## hydroxylated m-HfO2(-111) with terminal and bridging OH coverages of 2.3 and 2.3 nm⁻², surface Hf atom (bonded to 6 O, and to N of the adsorbate; 1.8 Å below the adsorbate-free surface's top heavy atom; one of 2 alike) beside the adsorbed product of the step O-H* + Hf(NEtMe)4 → O-Hf(NEtMe)3* + HNEtMe, coverage 0.76 × 10¹⁴ cm⁻²
r2SCAN ΔSCF on r2SCAN+rVV10 geometries results
remark: its lab check passed, but had no case like this; the product may have lower forms; less sure for a transition metal in a compound
ΔBE(Hf 4f7/2) vs. the substrate peak: -0.04 eV
initial-state contribution to the substrate-referenced hafnium 4f7/2 binding-energy shift: -0.01 eV
ΔBE_final(Hf 4f7/2) vs. substrate peak: -0.03 eV